We ran DFT-r2SCAN on Ca₂Pb₄Se₃S₃ [#47] and found that its electron effective mass m* is 0.29 mₑ. We ran GAM on a potassium hexafluorophosphate(11-20) slab [#148] (11.0 Å film) and found that its ionization potential is 9.15 eV. We ran optB88-vdW on the (10-10) surface of MnIr3Al2 [P-3m1] (7.3 Å film) (remark: doubtful: it includes the strain energy of another functional's geometry) and found that its E_surf is 2.64 J m-2. We ran DFT (LDA) on antiperovskite Sr3SnO [Pm-3m] and found that its polycrystalline longitudinal sound velocity is 4.691 km s⁻¹, its polycrystalline transverse sound velocity is 2.896 km s⁻¹ and its Debye temperature (elastic) is 323.6 K. We ran DFT-r2SCAN on MnCo2Ge [I4/mmm] and found that its polycrystalline transverse sound velocity is 3.482 km s⁻¹ and its Debye temperature (elastic) is 512.2 K. When Pd₈Ni₃Pt [#1] is calculated with SevenNet-l3i5 (machine-learned potential), the Debye temperature (elastic) is 257.4 K. When I substituting for Te in Sn4Sb3Te [Cmmm] (1 in 4) is calculated with PBEsol+D3(BJ), the near-Fermi-level density of states (DOS, window half-width ≈ 0.4 eV) is 0.492 states/eV per atom. We ran HSE12 on a Zn₂PAt(110) slab [#122] (6.3 Å film) and found that its electron affinity (EA) is 3.44 eV.